Calculated properties

Fe0.492Pt0.508 [#225], random substitutional alloy by r2SCAN => average volume per atom 14.0 Å³/atom
AgCuHgGeS4 [I-4] by r2SCAN => average volume per atom 21.4 Å³/atom